{"formula": "In2GaSbAs2", "sg": "P3m1", "case": "Ge substituting for Ga (next to 3 As and 1 Sb), 1 in 6", "xc": "MACE-MPA-0 (machine-learned potential)", "energy of substitution [eV]": 0.87}
{"formula": "Ir", "case": "Pd substitutional (Pd_Ir), 1 of 27 replaced", "xc": "DFT-PBE", "energy of substitution [eV]": 0.49}
{"formula": "CGe5", "sg": "I-4m2, #119", "case": "Al-for-C substitution (Al_C), 1 of 5 replaced", "xc": "PET-MAD-S 1.6 (machine-learned potential)", "energy of substitution [eV]": -2.78}
{"formula": "Ba2NbO6Zr", "sg": "Fm-3m, #225", "case": "Fe-for-Nb substitution (Fe_Nb), 1 of 4 replaced", "xc": "DFT (LDA)", "remark": "doubtful: it includes the strain energy of another functional's geometry", "energy of substitution [eV]": 3.17}
{"formula": "HfS7Se3Sn4", "sg": "P1, #1", "case": "P-for-Se substitution (P_Se) (site 1 of 3), 1 of 6 replaced", "xc": "PBE+D3(BJ)", "energy of substitution [eV]": 1.83}
{"formula": "Al2In2N3P", "sg": "Pmm2, #25", "case": "Mg-for-Al substitution (Mg_Al) (next to 2 N), 1 of 8 replaced", "xc": "SevenNet-0 (machine-learned potential)", "energy of substitution [eV]": 0.38}
{"formula": "CaCuP", "sg": "P6_3/mmc, #194", "case": "Hg-for-Cu substitution (Hg_Cu), 1 of 8 replaced", "xc": "DFT-PBEsol", "energy of substitution [eV]": 1.33}
{"formula": "Si2CGe", "sg": "Pmm2", "case": "B substituting for Si (next to 2 Ge and 2 Si), 1 in 16", "xc": "PET-OMat-S (machine-learned potential)", "energy of substitution [eV]": -0.63}
{"formula": "N3Sc2V", "sg": "P-3m1, #164", "case": "Hf-for-vanadium substitution (Hf_V), 1 of 4 replaced", "xc": "PET-OMat-S (machine-learned potential)", "energy of substitution [eV]": -1.90}
{"formula": "C4HfTa3", "sg": "Pm-3m, #221", "case": "N-for-C substitution (N_C) (next to 6 Ta), 1 of 16 replaced", "xc": "DFT (LDA)", "remark": "doubtful: it includes the strain energy of another functional's geometry", "energy of substitution [eV]": -1.97}
{"formula": "AlGa5N3P3", "sg": "P3m1, #156", "case": "C-for-N substitution (C_N) (next to 4 Ga), 1 of 12 replaced", "xc": "DFT-PBEsol", "energy of substitution [eV]": 1.27}
{"formula": "Ga2CO", "sg": "R3m", "case": "N substituting for O, 1 in 7", "xc": "SevenNet-l3i5 (machine-learned potential)", "energy of substitution [eV]": 2.06}